DFT results

Q: What does an optimally tuned hybrid with spin-orbit coupling give for CsPaS3 (Pm-3m)?
A: The calculated band gap is 2.08 eV.

Q: What does DD-r2SCANH with spin-orbit coupling give for LiBaAl3N4 (I41/a)?
A: The calculated band gap is 4.36 eV.

Task: estimate the HSE06 with spin-orbit coupling result for ordered Ba0.5Sr0.5Cu2Te2 (No. 11).
Answer: calculated band gap 1.28 eV

Q: What does DFT-HSE06 give for Sr4(CN2)N2 (No. 62)?
A: The calculated band gap is 2.17 eV.